Calculated properties

diamond (C), (111)-oriented surface, 18.6 Å film, hydrogen-capped by HSE06@PBE => calculated lowest direct band-gap energy E_dir 3.265 eV [lab value: bulk C (diamond, Fd-3m): smallest direct gap 7.0 eV (approximate, optical spectrum threshold)]
InI, (010) film, about 12 Å thick by DFT (PBEsol) => calculated lowest direct band-gap energy E_dir 1.448 eV